Simulation summary

HSE06 on r²SCAN geometries run on a-In-Ga-O (cation ratio In:Ga = 2:1), H atom (neighbours In at 1.83 Å (which has 4 O); nearest O at 2.41 and 2.62 Å; H at 1.44 Å) at two interstitial H from a split H2 (charge 0; as one H on metal and a hydroxyl; the metals nearest to either H are In at 1.8 Å, Ga at 2.6 Å, In at 2.7 Å, In at 2.7 Å and In at 2.8 Å) (remark: such values missed their lab check, which had only other elements; a learned potential made the glass) finished: ²H C_Q = 0.041 MHz, asymmetry parameter η of the electric field gradient tensor = 0.34
LAK on r²SCAN geometries run on a-Ga-Zn-O (cation ratio Ga:Zn = 1:1), H atom (neighbours Zn at 1.66 Å (which has 4 O), Ga at 1.76 Å (4 O); nearest O at 2.41 and 2.41 Å) at interstitial H (charge -1; as H on metal; nearest metals Zn at 1.7 Å, Ga at 1.8 Å, Zn at 2.6 Å, Ga at 2.7 Å and Zn at 2.7 Å) (remark: such values missed their lab check, which had only other elements; a learned potential made the glass; usually not the lowest form at this charge; the sign means little, as η is near 1) finished: ²H C_Q = 0.045 MHz, asymmetry parameter η of the electric field gradient tensor = 0.96
HSE06 on r²SCAN geometries run on amorphous oxide with a metal composition of In:Ga:Zn = 3:2:1, H atom (neighbours In at 1.86 Å (which has 4 O), In at 2.17 Å (5 O); nearest O at 2.39 and 2.51 Å) at interstitial H (charge -1; as H on metal; nearest metals In at 1.9 Å, In at 2.2 Å, In at 2.7 Å, In at 2.8 Å and Ga at 2.9 Å) (remark: such values missed their lab check, which had only other elements; a learned potential made the glass; usually not the lowest form at this charge) finished: ²H C_Q = 0.042 MHz, asymmetry parameter η of the electric field gradient tensor = 0.40
HSE06 on r²SCAN geometries run on amorphous oxide with a metal composition of In:Ga:Zn = 2:1:2, H atom (neighbours In at 1.85 Å (which has 4 O), In at 2.00 Å (5 O); nearest O at 2.48 and 2.65 Å) at an O vacancy holding two H (charge 0; as two H on metals; the missing O was bonded to 1 In, 1 Ga and 1 Zn; nearest metals Ga at 1.7 Å, Zn at 2.1 Å, In at 2.2 Å, Zn at 3.4 Å and Ga at 3.5 Å) (remark: such values missed their lab check, which had only other elements; a learned potential made the glass) finished: ²H C_Q = 0.062 MHz, asymmetry parameter η of the electric field gradient tensor = 0.13
r2SCAN run on a-In-Zn-O (cation ratio In:Zn = 1:2), H atom (neighbours Zn at 1.68 Å (which has 4 O), Zn at 1.73 Å (3 O); nearest O at 2.60 and 2.70 Å) at an O vacancy holding two H (charge 0; as two H on metals; the missing O was bonded to 2 In and 2 Zn; nearest metals In at 2.1 Å, Zn at 2.2 Å, Zn at 2.4 Å, In at 2.8 Å and Zn at 3.0 Å) (remark: such values missed their lab check, which had only other elements; a learned potential made the glass; includes a lasting rearrangement of the glass) finished: ²H C_Q = -0.039 MHz, asymmetry parameter η of the electric field gradient tensor = 0.80
r2SCAN run on amorphous oxide with a metal composition of In:Ga:Zn = 1:1:2, H atom (neighbours Zn at 1.73 Å (which has 3 O), In at 1.97 Å (5 O); nearest O at 2.64 and 2.91 Å) at interstitial H (charge -1; as H on metal; nearest metals Zn at 1.7 Å, In at 2.0 Å, In at 2.8 Å, Zn at 3.1 Å and Ga at 3.4 Å) (remark: such values missed their lab check, which had only other elements; a learned potential made the glass; usually not the lowest form at this charge) finished: ²H C_Q = 0.060 MHz, asymmetry parameter η of the electric field gradient tensor = 0.18